Computed values

Crystal & Symmetry & Case & Theory & Remark & Result \\
\hline
Zr3NbCu2 & P4/mmm & neutral niobium monovacancy (VNb), 24-atom cell & SOGGA11 & - & electronic density of states near the Fermi level (within about 0.4 eV) 1.190 states/eV per atom \\
beryllium hydride (BeH2) & I-42d & (110) facet, 11.1 Å film & mTASK & - & electron affinity (EA) 0.56 eV \\
CaMg8Al4 & C2/m & - & LAK & - & electronic density of states near the Fermi level (within about 0.4 eV) 0.360 states/eV per atom \\
LaYNi7 & R3m & - & r²SCAN & - & formation energy -0.29 eV atom⁻¹ \\
MgZr2Au3 & - & (101) slab, about 12 Å thick ({301} on the underlying tetragonal axes) & HISS & - & calculated E_gap 0.00 eV \\
Lu2TiO5 & C2/c & neutral titanium monovacancy (VTi), 32-atom cell, from the pure elements & GGA-PBEsol & doubtful: the cell's symmetry or starting geometry may have kept it from a lower structure & ΔEf 15.21 eV \\
SrGa2S2Se2 & Cccm & neutral gallium monovacancy (VGa), 42-atom cell & r2SCAN+rVV10 & - & total spin moment ms of the cell 1 μB; maximum local spin moment 0.298 μB \\
MoPd4 & I4/m & neutral antisite palladium on the molybdenum sublattice (PdMo), 30-atom cell, Pd-rich & r²SCAN & - & ΔEf -0.28 eV \\
Fr2ScTlBr6 & Fm-3m & substitutional chlorine on the bromine site (ClBr), 1 in 24 & MS0 & doubtful: it includes the strain energy of another functional's geometry & ΔE_sub -0.39 eV \\
Li7AuN2 & Cmmm & neutral gold monovacancy (VAu), 40-atom cell, from the pure elements & HSE & doubtful: it includes the strain energy of another functional's geometry & ΔEf 0.73 eV \\
(10-10) YbMgSn surface & P-62m & 19.5 Å film & GGA-PBEsol & - & calculated E_gap 0.00 eV \\
(11-20) Ta2W3Mo4 surface & P-3m1 & 6.7 Å film & GGA-PBEsol & - & electronic density of states near the Fermi level (within about 0.2 eV) 0.958 states/eV per atom \\